First-principles data

compound	system	theory	remark	oxygen-17 quadrupolar coupling C_Q [MHz]	quadrupolar asymmetry parameter η_Q
amorphous InGaZnO4 with a low mass density of 4.75 g cm⁻³	O atom (bonded to 2 In and 1 Ga at 1.82 to 2.16 Å), defect-free, quenched sample 2	r2SCAN meta-GGA	such values missed their lab check; a learned potential made the glass	5.24	0.66